DFT results

PbZn4Se2Te3 (space group R3m), on the lattice of CdZn4Se2Te3 by PET-MAD-S 1.6+D3(BJ) (machine-learned potential) → lowest ω_opt(Γ) (< 0 if imaginary) -31.39 1/cm
HfSi (space group Fm-3m) by r²SCAN → K0 125 GPa
lithium thallium aluminum selenide (Li2TlAlSe4) (space group I-4, no. 82) by DD-PBE0 → theoretical bandgap 2.58 eV
nickel diselenide (NiSe2) (space group P-3m1, no. 164) by HSE06+D3(BJ) (remark: without LO-TO splitting) → highest optical phonon frequency at Γ 301 1/cm
TlSbBr6 (space group C2/m, no. 12) by PBEsol → electron band mass 0.64 m₀
CsCl-type NiMn, -0.8% [110] uniaxial strain by PBEsol → lowest ω_opt(Γ) (< 0 if imaginary) 256.6 1/cm
V3MoSi2Ge2 (space group Pmm2, no. 25) by SCAN+rVV10 → heat of formation -0.22 eV per atom
Pt-Pd-Ni compound PtPdNi4 (space group F-43m, no. 216) by HSE06 (remark: doubtful) → net magnetization 0.58 Bohr magnetons per atom
tin silicide (SnSi2) (space group P3m1, no. 156) by PBEsol+SOC → theoretical bandgap 0.00 eV
Fe-Ni compound Fe7Ni (space group Im-3m, no. 229) by LDA → average DOS within approximately ±0.2 eV of the Fermi level 1.329 states/eV per atom, spin polarization near EF -7.83 %, highest spin magnetic moment among all atomic sites 2.127 Bohr magnetons
Ag-In-Sn compound AgInSn (space group Amm2, no. 38) by r²SCAN → heat of formation 0.06 eV per atom
Nb3Fe3Ni3In2Ga (space group Imm2, no. 44) by HSE06 (remark: doubtful: the cell isn't fully relaxed) → mean atomic volume 14.5 Å3/atom
potassium silver titanium selenide (KAg3TiSe4) (space group P-43m, no. 215) by PBEsol (remark: without LO-TO splitting) → highest optical phonon frequency at Γ 322 1/cm
Ca-Zr-Co compound CaZrCo2 (space group P4/mmm, no. 123) by PBEsol → mean atomic volume 16.8 Å3/atom
potassium platinum arsenide (KPt2As2) (space group I4/mmm, no. 139) by r²SCAN → lowest ω_opt(Γ) (< 0 if imaginary) -52.75 1/cm
In2Al4P3As3 (space group P3m1, no. 156), under biaxial strain of +2% in the (0001) plane, other dimensions fixed by PET-OMAD-S (machine-learned potential) (remark: without LO-TO splitting) → highest optical phonon frequency at Γ 432 1/cm